First-principles data

Task: estimate the DFT (r2SCAN) result for Si-substituted BAs (F-43m, 1.56% Si occupancy on the As site, 5.7×10²⁰ cm⁻³) (periodic charge-neutral doping, pristine r2SCAN lattice constants, SOC not included) (remark: not checked against measurements).
Answer: calculated band gap of the undoped host 1.364 eV

Q: What does TASK on r2SCAN geometries give for Cl_O-doped Zn2SnO4 (P4122) at 3.12% site fraction, 1.5×10²¹ Cl/cm³ (q = 0 dopants repeated periodically, site bonded to 3 Zn and 1 Sn, r2SCAN lattice constants of the undoped host, site point group 1, spin-orbit omitted) (remark: not checked against measurements)?
A: The calculated band gap of the undoped host is 2.892 eV.

Task: estimate the HSE06 on r2SCAN geometries result for C-substituted AlAs (F-43m, 3.12% C occupancy on the Al site, 6.8×10²⁰ cm⁻³) (periodic charge-neutral doping, pristine r2SCAN lattice constants, SOC not included) (remark: not checked against measurements).
Answer: calculated band gap of the undoped host 2.086 eV

Task: estimate the HSE06 on r2SCAN geometries result for GaN:Hg (P63mc, [Hg] = 2.7×10²¹ cm⁻³, 6.25% of Ga sites) (periodic charge-neutral doping, pristine r2SCAN lattice constants, SOC not included) (remark: not checked against measurements).
Answer: calculated band gap of the undoped host 3.199 eV

Task: estimate the DFT (r2SCAN) result for beryllium-doped c-BN (F-43m) (Be on 6.25% of B sites, 5.3×10²¹ Be atoms per cm³) (periodic charge-neutral doping, pristine r2SCAN lattice constants, SOC not included) (remark: not checked against measurements).
Answer: calculated band gap of the undoped host 4.990 eV

Task: estimate the TASK on r2SCAN geometries result for α-Ga2O3 (R-3c) with Ta on 3.12% of the Ga sites (1.3×10²¹ cm⁻³) (periodic array of neutral dopants, at the undoped r2SCAN lattice, site symmetry 1, no spin-orbit coupling) (remark: not checked against measurements).
Answer: calculated band gap of the undoped host 4.579 eV

Q: What does HSE06 on r2SCAN geometries give for C-substituted BAs (F-43m, 1.56% C occupancy on the B site, 5.7×10²⁰ cm⁻³) (periodic charge-neutral doping, pristine r2SCAN lattice constants, SOC not included) (remark: not checked against measurements)?
A: The calculated band gap of the undoped host is 1.826 eV.

Task: estimate the LAK on r2SCAN+rVV10 geometries result for γ-InSe (R3m) doped with Zn on 2% of the In sites (3.4×10²⁰ cm⁻³) (bulk, neutral dopants in a periodic supercell, site with 3 Se and 1 In neighbors below the layer midplane (along z), pristine r2SCAN+rVV10 lattice constants, 3m site symmetry, SOC neglected) (remark: not checked against measurements).
Answer: calculated band gap of the undoped host 1.159 eV

Task: estimate the TASK on r2SCAN geometries result for BP (F-43m) with Mg on 1.56% of the B sites (6.7×10²⁰ cm⁻³) (periodic array of neutral dopants, at the undoped r2SCAN lattice, no spin-orbit coupling) (remark: not checked against measurements).
Answer: calculated band gap of the undoped host 1.479 eV

Task: estimate the TASK on r2SCAN geometries result for GaN (P63mc) with B on 1.39% of the Ga sites (6.1×10²⁰ cm⁻³) (periodic array of neutral dopants, at the undoped r2SCAN lattice, no spin-orbit coupling) (remark: not checked against measurements).
Answer: calculated band gap of the undoped host 2.982 eV and calculated gap between the doped cell's filled and empty bands (at the sampled k-points) 2.954 eV

Q: What does LAK on r2SCAN geometries give for Se-substituted SiGe (F-43m, 3.12% Se occupancy on the Ge site, 7.3×10²⁰ cm⁻³) (ordered alloy, periodically repeated neutral dopants, lattice constants fixed at the undoped r2SCAN values, no SOC) (remark: not checked against measurements)?
A: The calculated band gap of the undoped host is 1.112 eV.

Task: estimate the HSE06 on r2SCAN geometries result for heavily doped InGaZnO4 (R3m) in which 1.4×10²¹ vanadium atoms per cm³ replace 11.1% of the gallium atoms (layered Ga/Zn ordering, periodically repeated neutral impurities of Cs symmetry, r2SCAN lattice of the pure host crystal, spin-orbit coupling not included) (remark: not checked against measurements).
Answer: calculated band gap of the undoped host 2.995 eV

Task: estimate the TASK on r2SCAN geometries result for AlSb (F-43m) with a substitutional sulfur concentration of 1.1×10²¹ cm⁻³ (6.25% of the antimony sublattice) (periodically repeated neutral impurity, at the pure host's r2SCAN+rVV10 lattice constants, SOC not included) (remark: not checked against measurements).
Answer: calculated band gap of the undoped host 2.083 eV

Q: What does TASK on r2SCAN geometries give for Si3Ge in the P-4m2 structure with 6.25% substitution of Ge by Tl (7.5×10²⁰ cm⁻³) (ordered alloy, periodically repeated neutral dopants, lattice constants fixed at the undoped r2SCAN values, no SOC) (remark: not checked against measurements)?
A: The calculated band gap of the undoped host is 0.757 eV.

Task: estimate the HSE06 on r2SCAN geometries result for 3C-SiC (F-43m) with Cd on 3.12% of the C sites (1.5×10²¹ cm⁻³) (periodic array of neutral dopants, at the undoped r2SCAN lattice, no spin-orbit coupling) (remark: not checked against measurements).
Answer: calculated band gap of the undoped host 2.223 eV and calculated change in the band gap on doping (between the host-like band edges) 0.364 eV

Task: estimate the HSE06 on r2SCAN geometries result for SiGe (F-43m) with V on 6.25% of the Ge sites (1.5×10²¹ cm⁻³) (ordered alloy, periodic array of neutral dopants, at the undoped r2SCAN lattice, no spin-orbit coupling) (remark: not checked against measurements).
Answer: calculated band gap of the undoped host 1.091 eV